{"formula": "ytterbium tin tungsten oxide YbSnWO6", "sg": "P4mm", "xc": "GGA-PBEsol", "length of lattice vector a [angstrom]": 3.862, "unit cell dimension c [angstrom]": 8.021, "crystal density [g/cc]": 7.935, "mean nearest-neighbour (NN) spacing [angstrom]": 1.979, "minimum distance from W to its nearest neighbors [angstrom]": 1.857, "distance from tungsten to the furthest atom in its first coordination sphere [angstrom]": 1.933}
{"formula": "Fe2GaN3", "sg": "Imm2", "xc": "r²SCAN", "density of electronic states g(E) within roughly 0.2 eV on either side of the Fermi level [states/eV per atom]": 0.460}
{"formula": "Ni3GeSi2", "sg": "Pm", "xc": "SevenNet-0 (machine-learned potential)", "lowest Γ-point phonon frequency excluding acoustic modes (imaginary reported as negative) [cm-1]": 91.50}
{"formula": "HfZr3S7Se", "sg": "P3m1", "case": "at 4.5 GPa", "xc": "HSE06@PBE", "calculated energy band gap [eV]": 0.95}
{"formula": "CdAs2O6", "sg": "P-31m", "xc": "MACE-MPA-0 (machine-learned potential)", "compression modulus [GPa]": 132}
{"formula": "cadmium zinc telluride CdZnTe2", "sg": "P-4m2", "case": "-3% biaxial strain in the (001) plane", "xc": "GGA-PBE", "length of lattice vector a [angstrom]": 4.374, "unit cell dimension c [angstrom]": 6.665, "crystal density [g/cc]": 5.639, "mean nearest-neighbour (NN) spacing [angstrom]": 2.711, "minimum distance from Cd to its nearest neighbors [angstrom]": 2.831, "distance from cadmium to the furthest atom in its first coordination sphere [angstrom]": 2.831}
{"formula": "hafnium zirconium nitride HfZrN2", "sg": "P4/mmm", "xc": "GGA-PBE", "lowest Γ-point phonon frequency excluding acoustic modes (imaginary reported as negative) [cm-1]": 167.7}
{"formula": "In8N7As", "sg": "Fmm2", "xc": "PET-OMat-S (machine-learned potential)", "lowest Γ-point phonon frequency excluding acoustic modes (imaginary reported as negative) [cm-1]": 66.59}
{"formula": "Pt2NCl", "sg": "P42", "case": "+0.5% biaxial strain in the (001) plane", "xc": "GGA-PBE", "density of electronic states g(E) within roughly 0.4 eV on either side of the Fermi level [states/eV per atom]": 0.616, "energy relative to the unstrained structure [meV/atom]": 0.254, "mean in-plane stress σ_∥ (positive = tensile) [GPa]": 0.530}
{"formula": "BaSr2Hf3O9", "sg": "P-3m1", "xc": "mBJ", "m_h* (harmonic average over directions) [m_e]": 1.507}
{"formula": "magnesium oxide MgO", "sg": "R-3m", "xc": "GGA-PBE", "average electron effective mass [m_e]": 0.40}
{"formula": "lithium nickel oxide LiNiO2", "sg": "P4/mmm", "case": "+1.5% biaxial strain in the (110) plane", "xc": "SevenNet-0 (machine-learned potential)", "mean atomic volume [Å^3/atom]": 8.6}
{"formula": "Li2Nb4O11", "sg": "C2/m", "case": "at 6 GPa", "xc": "rev-vdW-DF2", "calculated smallest valence-to-conduction band gap at the same k-point [eV]": 2.546}
{"formula": "WMoN2", "sg": "P-3m1", "case": "-1% uniaxial strain along [0001]", "xc": "GGA-PBEsol", "average lateral strain [%]": 0.302}
{"formula": "2H delafossite CuAlO2", "case": "at 8 GPa", "observed": "CuAlO2 (delafossite, 2H, P63/mmc) at ambient pressure: a = 2.863, c = 11.314 Å; CuAlO2 (delafossite, R-3m) at ambient pressure: density = 5.06 g/cm³", "xc": "GGA-PBEsol", "length of lattice vector a [angstrom]": 2.800, "unit cell dimension c [angstrom]": 11.21, "crystal density [g/cc]": 5.346, "mean nearest-neighbour (NN) spacing [angstrom]": 1.848, "minimum distance from Al to its nearest neighbors [angstrom]": 1.883, "distance from aluminum to the furthest atom in its first coordination sphere [angstrom]": 1.883}
{"formula": "zirconium hafnium oxide ZrHfO4", "sg": "P-4m2", "case": "-1% biaxial strain in the (001) plane", "xc": "PET-MAD-S 1.6 (machine-learned potential)", "remark": "without LO-TO splitting", "maximum zone-center phonon frequency (no LO-TO splitting) [cm-1]": 687}
{"formula": "beta-Sn3N4", "observed": "Sn3N4 (γ, spinel, Fd-3m): shear modulus = 64 GPa (nanoindentation)", "xc": "GGA-PBE", "remark": "doubtful", "arithmetic mean of the Voigt and Reuss shear moduli [GPa]": 37.07, "Young's modulus (Voigt–Reuss–Hill average) [GPa]": 99.23, "C11 [GPa]": 143.1, "C12 [GPa]": 94.92, "C13 [GPa]": 53.55, "C33 [GPa]": 237.1}
{"formula": "Pb3SeTe2", "sg": "P-3m1", "case": "at 1 GPa", "xc": "HSE06", "calculated smallest valence-to-conduction band gap at the same k-point [eV]": 1.065}
{"formula": "FeAs", "sg": "Fm-3m", "xc": "AM05", "remark": "not the ground state; doubtful: it includes the strain energy of another functional's geometry", "relative energy vs. the P63/mmc polymorph [meV/atom]": 417.4}
{"formula": "intermetallic CoAl4", "sg": "I4/m", "xc": "GGA-PBEsol", "density of electronic states g(E) within roughly 0.2 eV on either side of the Fermi level [states/eV per atom]": 0.477}
{"formula": "Mg2ZnO3", "sg": "P-3m1", "xc": "SCAN", "calculated energy band gap [eV]": 3.79}
{"formula": "WSeS", "case": "sheet, +1.5% uniaxial strain along a shortest lattice vector", "xc": "GGA-PBE", "remark": "doubtful", "electron affinity (EA) [eV]": 3.67}
{"formula": "intermetallic Fe7Co", "sg": "Immm", "case": "+1% biaxial strain in the (001) plane", "xc": "GGA-PBEsol", "distance from iron to the furthest atom in its first coordination sphere [angstrom]": 2.444, "out-of-plane strain normal to (001) [%]": -0.767}
{"formula": "intermetallic PtNiCo2", "sg": "P4mm", "xc": "GGA-PBEsol", "remark": "without LO-TO splitting", "maximum zone-center phonon frequency (no LO-TO splitting) [cm-1]": 265}